K2Mn3(AsO4)3 (C2/c) | r2SCAN+U | V/N: 13.0 A^3/atom
RbTcHCl6 (P1) | r2SCAN+rVV10 | V/N: 23.8 A^3/atom
CsBiSnBr6 (P312) | r2SCAN+rVV10 | V/N: 41.5 A^3/atom
Mn3V(PO4)6 (R3) | r2SCAN+U | V/N: 12.0 A^3/atom
Ba2AuZn6Ga (C2/m) | r2SCAN | V/N: 22.8 A^3/atom
Sc3C (R-3m) | r2SCAN | V/N: 20.0 A^3/atom
CaAg2Au2 (I4/mmm) | r2SCAN | V/N: 21.3 A^3/atom
C7H5N3OS (P21/c) | r2SCAN+rVV10 | V/N: 10.9 A^3/atom
Rb3Y3PtO8 (R-3m) | r2SCAN | V/N: 17.2 A^3/atom
Ag2MnAuBr6 (R3) | r2SCAN+U+rVV10 | V/N: 26.2 A^3/atom
SrP5 (P21) | r2SCAN | V/N: 23.2 A^3/atom
AgPH2Se4 (P1) | r2SCAN | V/N: 23.6 A^3/atom
K2UPu2S6 (C2/m) | r2SCAN+rVV10 | V/N: 28.9 A^3/atom
Cm3Ta2N6 (I4/mmm) | r2SCAN | V/N: 14.3 A^3/atom
RbCr2Se4 (C2/m) | r2SCAN+rVV10 | V/N: 26.2 A^3/atom
IrCuIn4 (P4/mmm) | r2SCAN | V/N: 21.1 A^3/atom
ordered Hf0.75Zr0.25Nb2 (R3m) | r2SCAN | V/N: 19.9 A^3/atom
Ba2CaAg3Sb4 (P-4m2) | r2SCAN+rVV10 | V/N: 28.7 A^3/atom
K2NbI4Br2 (C2/m) | r2SCAN+rVV10 | V/N: 36.3 A^3/atom
CrFeRh2 (I-4m2) | r2SCAN | V/N: 13.5 A^3/atom
C10H8Br2Cl2CuN2 (P21/c) | r2SCAN+rVV10 | V/N: 13.3 A^3/atom
Rb6BaCl8 (Fm-3m) | r2SCAN+rVV10 | V/N: 37.8 A^3/atom
MnGa2TeS3 (P1) | r2SCAN | V/N: 24.4 A^3/atom
Ti4Cr2Ge3C3 (C2/c) | r2SCAN | V/N: 12.7 A^3/atom